r2SCAN+U gives monoclinic Sr2CoScO5 (space group P2_1) a formation energy per atom of -2.80 eV per atom.
DFT-r2SCAN predicts that monoclinic Ba2PdCu2 (space group C2/m) has a L* value of 72, a CIELAB a* of 3, a yellowness (b*) of 1 and a CIELAB chroma of 4.
DFT-r2SCAN predicts that tetragonal Mg5Pd4Zn4 (space group I4/m) has an optical dielectric constant (real part, 633 nm) of -16 and an imaginary part of the dielectric function at 633 nm of 11.
r2SCAN+U predicts that Tl2NiPu3O12 (space group P-1) has an atomic volume of 17.0 Å³ per atom.